DFT results

compound & space group & system & method & remark & result \\
\hline
TaSnSe2 & P-6m2 & -2.25% [1-100] uniaxial strain, lateral dimensions fixed & rev-vdW-DF2 & - & density of states within about 0.2 eV of the Fermi energy 0.422 states/eV per atom; avg. Fermi velocity v_F 5.107 10⁵ m/s; ΔE vs. the undeformed cell 5.032 meV per atom; uniaxial stress (tension positive) -3.111 GPa \\
BaSrPdMg & R3m & - & mBEEF & - & density of states within about 0.2 eV of the Fermi energy 0.721 states/eV per atom \\
Mg2PdGa3 & Pmm2 & - & HSE12+SOC & doubtful: the k-mesh, or the interpolation on it, may be too coarse & density of states within about 0.2 eV of the Fermi energy 0.299 states/eV per atom \\
Zr2SbS & R3m & - & LDA & - & density of states within about 0.2 eV of the Fermi energy 0.610 states/eV per atom; avg. Fermi velocity v_F 4.741 10⁵ m/s \\